Simulation summary

[r2SCAN+rVV10] K2PbThS4 (space group P2/m): ⟨q_Bader⟩(K) = 0.81 e, ⟨q_Bader⟩(Pb) = 1.06 e, ⟨q_Bader⟩(Th) = 2.35 e, ⟨q_Bader⟩(S) = -1.26 e
[r2SCAN+rVV10] BaCuSb2 (space group P4/nmm): Ba 5p electron count per atom (filled states) = 6.0, barium 5p band centre (filled states only, Fermi level at zero) = -13.34 eV, Cu 3d electron count per atom (filled states) = 9.8, copper 3d band centre (filled states only, Fermi level at zero) = -3.10 eV, Sb 5s electron count per atom (filled states) = 1.8, antimony 5s band centre (filled states only, Fermi level at zero) = -9.02 eV